Q: What does r²SCAN give for a (001)-oriented surface of Fe₃Ni₃B₂ (P2₁, monoclinic)?
A: The surface energy per unit area is 2.60 J/m2.

Q: What does HSE06 give for Ba₁₆Cu₃₁InO₃₂ (C2/m, monoclinic)?
A: The net magnetization is 0.00 μ_B/atom.

Task: estimate the r²SCAN result for Pt₇Sn₈OsS₈ (P1, triclinic).
Answer: largest local moment 0.58 Bohr magnetons, μ0M 0.00 T and lowest energy among non-FM spin configurations, referenced to FM -17 meV per magnetic atom

Task: estimate the r²SCAN result for the (112) surface of LuAg2 (I4/mmm).
Answer: work function φ 3.18 eV

Task: estimate the r2SCAN+rVV10 result for Sn₃SbTe₂ (Pnma, orthorhombic).
Answer: calculated density 6.69 g/cm^3, formation energy with respect to competing phases 21 meV atom⁻¹, cohesion energy 3.21 eV/atom and total DOS at the Fermi energy 0.37 per eV per atom

Task: estimate the PBEsol result for Sr₂Rh₃Zn (R3̄m, rhombohedral).
Answer: calculated density 8.19 g/cm^3, formation energy with respect to competing phases -14 meV atom⁻¹ and total DOS at the Fermi energy 0.73 per eV per atom

Q: What does r²SCAN give for a (201)-oriented surface of Gd₂Mo₃O₁₂ (P4̄2₁m, tetragonal)?
A: The semilocal EA is 4.02 eV and the E_vac − E_VBM (semilocal DFT) is 8.05 eV.

Task: estimate the r2SCAN+rVV10 result for BaCuGa₂ (Cmcm, orthorhombic).
Answer: calculated density 6.30 g/cm^3, formation energy with respect to competing phases 19 meV atom⁻¹, cohesion energy 3.52 eV/atom and total DOS at the Fermi energy 0.41 per eV per atom

Q: What does r²SCAN give for MgIr3 (Imm2)?
A: The bulk elastic modulus is 270 GPa.

Task: estimate the r2SCAN+U result for FeGa₂(PO₄)₃ (C2, monoclinic).
Answer: E_f -2.33 eV/atom

Task: estimate the r²SCAN result for Sc₁₁Ga₂₀MoO₄₈ (P1, triclinic).
Answer: largest local moment 1.74 Bohr magnetons and μ0M 0.04 T

Q: What does r2SCAN+rVV10 give for rocksalt ScBi?
A: The surface energy of the most stable facet and termination is 0.68 J/m2 and the WF of the most easily formed facet in its most stable termination is 4.18 eV.